Computed values

[HSE06 hybrid DFT] Bi3LaSe6 in P21/m, No. 11, N at the Se position (N_Se), 2e (0.97, 0.25, 0.11): ε(+2/+1) − E_v = 0.37 eV, E_c − ε(+2/+1) = 1.20 eV, ε(+1/−1) − E_v = 0.37 eV, E_c − ε(+1/−1) = 1.20 eV
[HSE06 hybrid DFT] ordered Cd0.5Zn0.5S(100) surface in Pmc21, No. 26, outermost layer ZnS, subsurface CdS, from the bulk band edges: E_vac − E_VBM = 6.82 eV
[r2SCAN meta-GGA] InSr3Ba in P21/c, No. 14, neutral In monovacancy (V_In), In-rich regime: unrelaxed defect formation energy = 1.76 eV, Δμ_tot = -6.2 μB
[r2SCAN with HSE06 band edges] Ca4P6O19 in P-1, No. 2, La at the Ca position (La_Ca), Wyck. 2i, x/a = 0.19, y/b = 0.01, z/c = 0.63: spectral width of the emission at T = 300 K (h⁺ capture, initial q = -3) = 0.97 eV
[r2SCAN with HSE06 band edges] CaAs2O6 in P-31m, No. 162, F at the O position (F_O) (remark: further charges may be stable): spectral width of the emission at T = 300 K (h⁺ capture, initial q = -1) = 0.78 eV
[r2SCAN meta-GGA] InCo2Tb(100) surface in Pmma, No. 51, outermost layer half a plane of Co, subsurface TbCoIn: direction-averaged surface stress (tensile positive) = 2.1 N/m
[r2SCAN with HSE06 band edges] Hf3GeO8 in I-42m, No. 121, Sb at the Ge position (Sb_Ge): ε(+1/−1) − E_v = 4.02 eV, E_c − ε(+1/−1) = 2.37 eV
[r2SCAN with HSE06 band edges] IrSb2 in P21/c, No. 14, As at the Sb position (As_Sb), at (0.16, 0.64, 0.32), Wyckoff 4e, for the growth condition that minimizes the defect's E_f (remark: further charges may be stable): E_f(q = 0, E_F = E_VBM) = 0.25 eV